DFT results

According to LAK on r2SCAN geometries, an O atom (bonded to 1 In and 2 Ga; 3.08 Å from the defect) at an O vacancy holding one H (charge +1; as H on metal; the missing O was bonded to 2 In and 1 Ga; nearest metals In at 2.1 Å, In at 2.1 Å, Ga at 2.8 Å, Zn at 3.7 Å and Ga at 3.9 Å) in amorphous multicomponent oxide with In, Ga and Zn cations in a mole ratio of 2:1:1 (remark: such values missed their lab check; a learned potential made the glass; includes a lasting rearrangement of the glass) has a ¹⁷O quadrupolar coupling constant C_Q of 4.90 MHz. At the r2SCAN with HSE06 band edges level, the ruthenium interstitial in wurtzite beryllium oxide (remark: a lower state may be missing; a further charge may be stable) shows a lowest stable charge state of -4 e.